When Ti4InSnC2 (P-6m2) is calculated with r²SCAN+SOC, the calculated energy band gap is 0.0 eV. When Sr substituting for La in LaAgIn5 (P4/mmm) (1 in 4) is calculated with MACE-MPA-0 (machine-learned potential), the energy of substitution is 0.7 eV. When D022 MoNi3 (I4/mmm) is calculated with DFT-HSE06, the N(E) within ~0.4 eV of E$_F$ is 0.525 states/eV per atom. When cubic Hf$_4$AgAu$_3$Cu$_{16}$ (No. 215) is calculated with MACE-MPA-0 (machine-learned potential), the ΔH$_f$ is -0.2 eV/atom. When tetragonal LaTa$_2$Fe$_3$(110) surface (No. 123) (d$_{slab}$ = 8.6 Å) is calculated with optPBE-vdW (remark: doubtful), the work function φ is 3.7 eV. When monoclinic Zn$_6$S$_5$Se(100) surface (No. 5) (d$_{slab}$ = 17.2 Å) is calculated with DFT-HSE06, the ionization energy is 6.6 eV. We ran DD-RSH-CAM on a N-for-O substitution (site 6 of 6) in monoclinic SrO$_6$Br$_2$ (No. 9) (substitution level 1/24) and found that its calculated ε(lowest unoccupied) − ε(highest occupied) is 5.251 eV, its total magnetic moment per cell is 1 μB and its largest single-site spin moment (m$_{max}$) is 0.642 μB. When tetragonal FeCoNi$_3$(100) surface (No. 107) (d$_{slab}$ = 3.7 Å) is calculated with DFT-HSE06, the work function φ is 4.1 eV. We ran DFT-PBEsol on a neutral Hf vacancy in trigonal Ba$_3$Hf$_2$VO$_9$ (No. 164) (30-atom simulation cell, with respect to the elemental phases) and found that its ΔE$_f$ is 11.6 eV. We ran DFT-r2SCAN on a neutral Pd vacancy in Pt5Pd3 (R-3m) (32-atom cell) and found that its mean outward NN displacement Δr around the defect is -0.063 angstrom and its largest atomic shift in the host crystal is 0.070 angstrom. When tetragonal ScRuNiSi$_2$(100) surface (No. 119) (d$_{slab}$ = 11.5 Å) is calculated with HSE12s, the calculated energy band gap is 0.0 eV. We ran B1WC on N substituting for O (site 2 of 2) in LuH2O2Cl (Pnma) (6.25% N) and found that its calculated widest DOS gap near the Fermi level E$_F$ is 3.035 eV, its calculated ε(lowest unoccupied) − ε(highest occupied) is 2.655 eV, its total magnetic moment per cell is 1 μB and its largest single-site spin moment (m$_{max}$) is 0.520 μB. We ran Stillinger-Weber (force field) on Zn3SSeTe (Imm2) (remark: without LO-TO splitting) and found that its maximum zone-center phonon frequency (no LO-TO splitting) is 426 cm^-1. We ran r²SCAN+SOC on a neutral Ag antisite on the In site in tetragonal ZrAg$_2$In (No. 99) (32-atom simulation cell, with respect to the elemental phases) (remark: doubtful: it includes the strain energy of another functional's geometry) and found that its ΔE$_f$ is 0.5 eV. When rhombohedral Zr$_2$GaN (No. 160) is calculated with DFT (LDA), the N(E) within ~0.2 eV of E$_F$ is 0.410 states/eV per atom and the mean Fermi velocity ⟨v$_F$⟩ is 4.191 10⁵ m/s. We ran DFT-HSE06 on a Fe-for-Co substitution (8-fold site) in orthorhombic Co$_3$Cu$_2$Al$_8$ (No. 65) (substitution level 1/6) and found that its energy of substitution is 1.6 eV.